Computed values

According to HSE06 on r²SCAN geometries, an In atom (bonded to 6 O; 3.34 Å from the defect) at interstitial H (charge -1; as a hydroxyl; nearest metals In at 2.4 Å, In at 2.7 Å, In at 2.7 Å, In at 3.3 Å and In at 3.4 Å) in amorphous oxide of In and Zn in the atomic ratio 2:1 (remark: such values missed their lab check, which had only other elements; a learned potential made the glass; it may ionize in a larger cell; metals trap two of the electrons, and in HSE06 such forms are almost never as stable as charge +1) has a nuclear quadrupole interaction constant C_Q(¹¹⁵In) of 224 MHz.